First-principles data

1. amorphous indium gallium zinc oxide with an atomic ratio of In:Ga:Zn = 2:1:3, In atom (bonded to 5 O; to 4 O without the defect; 2.67 Å from the defect) at interstitial H (charge +1; as a hydroxyl; nearest metals Zn at 2.5 Å, Zn at 2.5 Å, In at 2.7 Å, Zn at 2.7 Å and In at 3.0 Å): r²SCAN (remark: not checked against measurements; a learned potential made the glass; without the cell's charged background, about 0.2 eV higher per unit of positive charge; with the core hole its sign may differ) initial-state contribution to the In 1s binding energy shift from the average over In atoms in the defect-free film 0.38 eV, initial-state In 1s core-level shift (CLS) from the same atom's binding energy in the pristine structure -0.02 eV
2. one Zr atom on free-standing monolayer h-BN with a six-atom hole (one ring), where it lands, in a periodic sheet of 66 atoms: HSE06+rVV10 on r²SCAN+rVV10 geometries HOMO level, with the atom-side vacuum level as zero -5.61 eV, LUMO energy relative to the vacuum level on the atom's side -3.78 eV
3. enol form of acetylacetone adsorbed on the clean GaAs(110) surface, intact molecule, surface coverage 0.74 nm^-2: r²SCAN+rVV10 min. d(O–Ga), adsorbate O to surface Ga 2.04 Å
4. XeF$_2$ on hydroxylated α-Al$_2$O$_3$(0001) with 15.3 bridging OH per nm², intact molecule, surface coverage 0.73 nm^-2: ωB97M-V//r²SCAN+rVV10 (remark: not checked against measurements) E$_{ad}$ (negative values indicate attraction to the surface) -0.56 eV
5. amorphous SiO2 with 2.1 OSiMe3 and 2.1 OH per nm², etch step (*O)3Si(OH) + H2O(g) → (*O)2Si(OH)2 + *OH (H2O breaking the Si-O back bond), at the Si that starts bonded to O at 1.60, O at 1.61, O at 1.62 and O at 1.65 Å, whose 1.65 Å bond breaks, 1.45 nm² cell: HSE06-D3(BJ)//r²SCAN+rVV10 with a CCSD(T) cluster correction (remark: not checked against measurements; one patch of a glass that a learned potential made; one site of one small amorphous model) adsorption energy E$_{ads}$ before reaction (negative = exothermic) -0.46 eV, relative energy of the product (separated reactants = 0) 0.00 eV
6. polar orthorhombic (Pca21) HfO2 with Sc on 12.5% of the cation sites and compensating vacancies on 3.12% of the O sites, (111) film at +2% biaxial strain, one quasi-random Hf28Sc4O62 cell, single domain, axis 1 the long one and 3 along the polarization as counted from fluorite: r²SCAN+rVV10 (remark: not checked against measurements) stiffness tensor element c$_{11}$ 324 GPa, stiffness tensor element c$_{22}$ 373 GPa, stiffness tensor element c$_{33}$ 369 GPa, stiffness tensor element c$_{23}$ 111 GPa, stiffness tensor element c$_{13}$ 79 GPa, stiffness tensor element c$_{12}$ 119 GPa
7. N occupying the oxygen site in amorphous 4:1:1 In-Ga-Zn oxide: HISS (remark: a learned potential made the glass; not checked against measurements, and a related check on crystals missed; the sites that gave a value needn't be typical) standard deviation over sites of the reaction energy for filling the O vacancy from ½N$_2$ (charge +2 when empty, -1 when filled, Fermi level at the CBM) 0.56 eV
8. the reaction RuCl2(CO)3* → RuCl2(CO)2* + CO* on Ru/Si-terminated CsCl-type RuSi(110): rev-vdW-DF2 Ru-C separation at the saddle point for the dissociating bond 2.57 Å, ν$_{imag}$ of the transition state (magnitude, slab frozen) 59 cm⁻¹, net charge on the adsorbate at the saddle point (Bader partitioning) -0.85 e, ZPE correction to the forward barrier 0.01 eV